DFT results

Task: estimate the GGA-PBEsol result for Eu3 Sn1 Te5 Zn1 in R3m, no. 160.
Answer: magnetization M 2.10 μ_B/atom

Task: estimate the vdW-DF2 result for HfFeHg4 in F-43m.
Answer: magnetization M 0.33 μ_B/atom